compound; space group; system; method; result
In2Lu2Te3Se; R-3m, rhombohedral; gap: own, wavelength: 365, period: 100, width: 30, height: 150; Meep, on r²SCAN with the gap of VASP's r²SCAN; "WGP extinction ratio at 365 nm 57.0 dB; transmission of the wire grid at 365 nm 56 %"
Al4Ga4OsRu3; P3212, trigonal; -; Meep, on r²SCAN with the gap of HSE06; "WGP extinction ratio at 365 nm 52.6 dB; transmission of the wire grid at 365 nm 57 %"
PtCuO2; Pmna, orthorhombic; -; Meep, on r²SCAN+U with the gap of HSE06; "WGP extinction ratio at 365 nm 18.1 dB; transmission of the wire grid at 365 nm 71 %"
CuGe3Si; P-3m1, trigonal; gap: HSE06, wavelength: 365, period: 100, width: 30, height: 150; Meep, on r²SCAN; "WGP extinction ratio at 365 nm 50.9 dB; transmission of the wire grid at 365 nm 59 %"
TmGeO; R-3m, rhombohedral; gap: G0W0, wavelength: 365, period: 100, width: 30, height: 150; Meep, on r²SCAN with the gap of G0W0 from r²SCAN; "WGP extinction ratio at 365 nm 23.9 dB; transmission of the wire grid at 365 nm 66 %"
VRhO4; I41md, tetragonal; -; Meep, on r²SCAN+U with the gap of HSE06; "WGP extinction ratio at 365 nm 19.0 dB; transmission of the wire grid at 365 nm 66 %"
Ag3Ru4Te8SBr; P21; gap: own, wavelength: 365, period: 100, width: 30, height: 150; Meep, on r²SCAN+rVV10; "WGP extinction ratio at 365 nm 43.5 dB; transmission of the wire grid at 365 nm 62 %"
PaRu3B; Pm-3m; gap: HSE06, wavelength: 365, period: 100, width: 30, height: 150; Meep, on r²SCAN; "WGP extinction ratio at 365 nm 47.7 dB; transmission of the wire grid at 365 nm 59 %"
Be4SiAs; Cmmm, orthorhombic; -; Meep, on r²SCAN; "WGP extinction ratio at 365 nm 46.1 dB; transmission of the wire grid at 365 nm 51 %"
HfGeTe; P4/nmm, tetragonal; -; Meep, on r²SCAN; "WGP extinction ratio at 365 nm 28.4 dB; transmission of the wire grid at 365 nm 66 %"
Sc3Ru4In; Im-3m; gap: HSE06, wavelength: 365, period: 100, width: 30, height: 150; Meep, on r²SCAN; "WGP extinction ratio at 365 nm 44.5 dB; transmission of the wire grid at 365 nm 61 %"
Sn18Al14La6Ge2Sb19; P-3m1, trigonal; gap: HSE06, wavelength: 365, period: 100, width: 30, height: 150; Meep, on PBEsol; "WGP extinction ratio at 365 nm 43.2 dB; transmission of the wire grid at 365 nm 63 %"
GaPtTa; P63/mmc, hexagonal; -; Meep, on r²SCAN; "WGP extinction ratio at 365 nm 28.2 dB; transmission of the wire grid at 365 nm 65 %"
NiHfGe; F-43m, cubic; -; Meep, on r²SCAN with the gap of HSE06; "WGP extinction ratio at 365 nm 42.5 dB; transmission of the wire grid at 365 nm 56 %"
W3Ta2Ge2Si8; I4/mmm, tetragonal; -; Meep, on r²SCAN+rVV10; WGP extinction ratio at 365 nm 65.4 dB
hexagonal WC; P-6m2; -; Meep, on r²SCAN; "WGP extinction ratio at 365 nm 54.6 dB; transmission of the wire grid at 365 nm 56 %"